additional O atom in a-NbN, in one cell, at the highest saddle of the easiest endless path, with nearby atoms Nb 1.97, Nb 2.06, Nb 2.10, Nb 2.35 Å away, without zero-point energy; PBEsol on rescaled r2SCAN geometries (remark: not checked against measurements; for H in metallic glasses such barriers are mostly above the measured ones; a learned potential made the glass); permeation activation energy (per atom, referenced to gas-phase triplet O$_{2}$) -0.89 eV
additional F atom in a-Ru$_{70}$Ta$_{30}$, in one cell, at the highest saddle of the easiest endless path, with nearby atoms Ru 2.10, Ru 2.19, Ru 2.40, Ta 2.45, Ta 2.46, Ru 2.54 Å away, without zero-point energy; r²SCAN (remark: not checked against measurements; for H in metallic glasses such barriers are mostly above the measured ones; a learned potential made the glass); permeation activation energy (per atom, referenced to gas-phase F$_{2}$) 0.02 eV
an extra N atom in amorphous Ta50Si20N30, in one cell, at the highest saddle of the easiest endless path, with nearby atoms Si 1.76, Ta 2.04, Ta 2.13 Å away, without zero-point energy; PBEsol on rescaled r2SCAN geometries (remark: not checked against measurements; exchange with the host's own atoms wasn't searched, and may be easier; for H in metallic glasses such barriers are mostly above the measured ones; a learned potential made the glass); permeation activation energy (per atom, referenced to gas-phase N$_{2}$) 0.37 eV; activation energy of the diffusion coefficient 1.47 eV
additional B atom in a-Ti$_{37}$Al$_{27}$C$_{36}$, in one cell, at the highest saddle of the easiest endless path, with nearby atoms Al 2.06, Al 2.10, Ti 2.20, Al 2.31 Å away, without zero-point energy; RPBE on rescaled r2SCAN geometries (remark: not checked against measurements; for H in metallic glasses such barriers are mostly above the measured ones; a learned potential made the glass); effective permeation barrier per atom, relative to α-rhombohedral B 1.52 eV
additional F atom in a-Ta$_{50}$C$_{25}$N$_{25}$, in one cell, at the highest saddle of the easiest endless path, with nearby atoms Ta 2.10, Ta 2.19, Ta 2.24, C 2.36, Ta 2.40, Ta 2.57 Å away, without zero-point energy; PBEsol on rescaled r2SCAN geometries (remark: not checked against measurements; for H in metallic glasses such barriers are mostly above the measured ones; a learned potential made the glass); permeation activation energy (per atom, referenced to gas-phase F$_{2}$) -1.23 eV
additional H atom in a-Ru$_{72}$B$_{28}$, one simulation box, energy maximum along the lowest-barrier percolating route, surrounded by Ru at 1.69, 1.70 and 1.78 Å, before zero-point correction; PBEsol on rescaled r2SCAN geometries (remark: the same calculation in r2SCAN missed its lab check on diffusion barriers; for H in metallic glasses such barriers are mostly above the measured ones; a learned potential made the glass); permeation activation energy (per atom, referenced to gas-phase H$_{2}$) 0.60 eV; activation energy of the diffusion coefficient 0.90 eV
additional He atom in a-Ti$_{35}$Al$_{15}$N$_{50}$, in one cell, at the highest saddle of the easiest endless path, with nearby atoms N 1.95, N 2.04, Ti 2.18, Ti 2.27, Ti 2.60 Å away, without zero-point energy; r²SCAN (remark: not checked against measurements; for H in metallic glasses such barriers are mostly above the measured ones; a learned potential made the glass); permeation activation energy E$_{perm}$ per helium atom, from the gas phase 2.65 eV
additional F atom in a-Ti$_{42}$C$_{17}$N$_{41}$, one amorphous cell, bottleneck saddle of the minimum-barrier percolation path, Ti 1.97 Å, Ti 2.23 Å, N 2.37 Å nearby, zero-point energy excluded; PBEsol on rescaled r2SCAN geometries (remark: not checked against measurements; for H in metallic glasses such barriers are mostly above the measured ones; a learned potential made the glass); permeation activation energy (per atom, referenced to gas-phase F$_{2}$) -1.44 eV; activation energy of the diffusion coefficient 2.74 eV
additional O atom in a-Cu$_{50}$Zr$_{50}$, in one cell, at the highest saddle of the easiest endless path, with nearby atoms Zr 2.04, Zr 2.05, Zr 2.06, Cu 2.07 Å away, without zero-point energy; PBEsol on rescaled r2SCAN geometries (remark: not checked against measurements; for H in metallic glasses such barriers are mostly above the measured ones; a learned potential made the glass); permeation activation energy (per atom, referenced to gas-phase triplet O$_{2}$) -3.67 eV; activation energy of the diffusion coefficient 2.04 eV
additional C atom in a-TiN, mean over sampled cells, zero-point vibrations neglected; r²SCAN (remark: not checked against measurements; leaves out a cell with no converged saddle; for H in metallic glasses such barriers are mostly above the measured ones; a learned potential made the glass); activation energy for permeation per atom, referenced to carbon in diamond 3.28 eV
additional F atom in a-Ru$_{72}$B$_{28}$, in one cell, at the highest saddle of the easiest endless path, with nearby atoms Ru 2.05, B 2.18, Ru 2.23, Ru 2.26, Ru 2.27, Ru 2.48 Å away, without zero-point energy; PBEsol on rescaled r2SCAN geometries (remark: not checked against measurements; for H in metallic glasses such barriers are mostly above the measured ones; a learned potential made the glass); permeation activation energy (per atom, referenced to gas-phase F$_{2}$) 1.44 eV
additional F atom in a-Ti$_{37}$Al$_{27}$C$_{36}$, in one cell, at the highest saddle of the easiest endless path, with nearby atoms Al 1.73, Ti 2.01, Al 2.54 Å away, without zero-point energy; RPBE on rescaled r2SCAN geometries (remark: not checked against measurements; a cell of the glass isn't fully settled; the settled glass's own saddles weren't calculated, which makes the barrier unsure; for H in metallic glasses such barriers are mostly above the measured ones; a learned potential made the glass); permeation activation energy (per atom, referenced to gas-phase F$_{2}$) -2.03 eV